Computed values

[r2SCAN ΔSCF on r2SCAN+rVV10 geometries] hydroxylated α-Al2O3(0001) slab carrying 15.3 bridging OH groups per square nanometer of surface, Al atom (in C3H7AlO; bonded to O, and to 3 O of the surface) of the adsorbed product of the step O-H* + O-AlMe(OiPr)* → (O)2Al(OiPr)* + CH4 (earlier: AlMe2(OiPr) monomer binds at O-H and loses Me as CH4), θ = 0.73 nm⁻² (remark: not checked against measurements; the product may have lower forms): Al 2p3/2 core-level shift relative to Al bonded to O and 2 C in gas-phase AlMe2(OiPr) = -1.79 eV, initial-state part of the Al 2p3/2 shift (relative to Al bonded to O and 2 C in gaseous AlMe2(OiPr)) = -1.01 eV, final-state (screening) part of the Al 2p3/2 shift (relative to Al bonded to O and 2 C in gaseous AlMe2(OiPr)) = -0.78 eV